Calculations on In3Y4Fe2 intermetallic (No. 10) with MACE-MPA-0 (machine-learned potential) yield a mean atomic volume of 24 Å3/atom.